Computed values

With TASK, we obtain for Na2MnSnSe4 in I-4, no. 82 an electron effective mass of 1.65 m_e.